monoclinic CsLiPdO2 (cesium lithium palladium oxide) [C2/m, monoclinic] by DFT-PBEsol -> density ρ 5.112 g/cm3, average nearest-neighbour interatomic distance 2.174 angstrom, unit cell dimension a 11.93 angstrom, cell length b 5.585 angstrom, cell parameter along the c axis 5.820 angstrom, conventional unit cell angle β 111.1 deg
rhombohedral Pb2STe [R-3m, rhombohedral] by DFT-PBEsol -> density ρ 8.131 g/cm3, average nearest-neighbour interatomic distance 3.033 angstrom, unit cell dimension a 4.363 angstrom, cell parameter along the c axis 21.34 angstrom, mean distance between the lead site and the 6 closest atoms 3.087 angstrom
tetragonal intermetallic IrPd [P4/mmm, tetragonal] by DFT (r2SCAN) -> density ρ 17.14 g/cm3, average nearest-neighbour interatomic distance 2.725 angstrom, unit cell dimension a 2.725 angstrom, cell parameter along the c axis 3.897 angstrom, mean distance between the palladium site and the 12 closest atoms 2.735 angstrom
orthorhombic Al4AsP3 [Amm2, orthorhombic] by DFT (r2SCAN) -> density ρ 2.719 g/cm3, average nearest-neighbour interatomic distance 2.379 angstrom, unit cell dimension a 3.905 angstrom, cell length b 7.811 angstrom, cell parameter along the c axis 11.04 angstrom, mean distance between the arsenic site and the 4 closest atoms 2.428 angstrom